First-principles data

At the optB88-vdW level, Ru₂PtNi (space group P2/m) shows a density of states within about 0.2 eV of the Fermi energy of 1.576 states/eV per atom and an average Fermi velocity of 3.011 10⁵ m/s.